First-principles data

According to HSE06 hybrid DFT, a (100)-oriented surface of InGa4As5 (space group I-4) (t_film = 13.7 Å) has an ionization potential of 5.29 eV.

At the DFT-LDA level, a sheet of MoSSe (space group P63mc) (3 layers) (remark: doubtful) shows an ionization potential of 6.05 eV.

According to HSE06@PBE, the (001) surface of GeSi2N4 (space group P21/m) (13.6 Å film) has an ionization potential of 8.04 eV.

According to PBE+rVV10L, a (11-20)-oriented surface of Pb4S3Se (space group R-3m) (t_film = 10.7 Å) has an ionization potential of 4.50 eV.

According to HSEsol, a slab model of the (11-20) surface of InGaNAs (approximately 7 Å thick, indexed in the unit cell of the ordered structure) (remark: doubtful: this k-mesh is coarse for a metal) has an ionization potential of 4.91 eV.

At the GGA-PBEsol level, the (11-20) surface of LiScS2 (space group R-3m) (5.5 Å film) shows an ionization potential of 4.91 eV.

According to WC, the (010) surface of SnSiO4 (space group Cmmm) (9.7 Å film) has an ionization potential of 7.07 eV.

According to HSE06@PBE, a (100)-oriented surface of rutile GeO2 (t_film = 8.9 Å) has an ionization potential of 9.82 eV.

According to WC, a (110) film of ZnSe (about 12 Å thick) has an ionization potential of 5.59 eV.

At the GGA-PBE level, the (100) surface of Ga5AsSb4 (space group Imm2) (4.3 Å film) shows an ionization potential of 4.93 eV.

According to DFT-LDA, a nanosheet of BN has an ionization potential of 6.08 eV.

At the GGA-PBEsol level, a (010)-oriented surface of Y2O3 (space group Pccn) (t_film = 12.1 Å) shows an ionization potential of 4.14 eV.

At the LAK level, a sheet of Sb2Te3 shows an ionization potential of 5.00 eV.

At the GGA-PBE level, a (100)-oriented surface of SnGeO4 (space group Cmmm) (t_film = 16.3 Å) shows an ionization potential of 7.84 eV.

According to HSE03, a (010)-oriented surface of Ga3AlSb4 (space group Cm) (t_film = 10.8 Å) has an ionization potential of 4.88 eV.

At the GGA-PBEsol level, a (11-20)-oriented surface of CdMgS2 (space group P3m1) (t_film = 4.1 Å) shows an ionization potential of 6.47 eV.